## TaCdPbSb (space group P4/nmm, no. 129)
DFT (r2SCAN) results
density ρ: 10.80 g cm⁻³
energy relative to competing phases: 108 meV/atom
E_coh: 3.60 eV/atom
DOS at E_F: 0.44 per eV per atom

## Ca3BN3 (space group P4/mmm, no. 123)
DFT (r2SCAN) results
density ρ: 2.82 g cm⁻³
energy relative to competing phases: -53 meV/atom
E_coh: 5.10 eV/atom